DFT results

crystal	system	method	remark	trap energy ET − EV for the +1/0 transition, with respect to the GaN valence band [eV]
interstitial H near the interface of pseudomorphic Al0.5Ga0.5N on GaN(0001)	2.4 Å into the Al0.5Ga0.5N from interface 1, the Ga face, (0001), of GaN against Al0.5Ga0.5N, bonded to 1 N at charge +1, bonded to 2 Al + 1 Ga at charge -1	HISS	one site in one model; one charge is only metastable; its depth differs with its charge; the same calculation in HSE06 missed its lab check	4.24